Formula; Symmetry; Functional; Net moment [μB per atom]
ordered Cs0.5Li0.5N3; P4/m; r2SCAN meta-GGA; 0.00